Computed values

SCAN+rVV10 run on AgCu2BiF8 (I422), neutral antisite Ag on the Cu sublattice (Ag_Cu), 24-atom cell, from the pure elements (remark: doubtful: it includes the strain energy of another functional's geometry) finished: E_f = 2.50 eV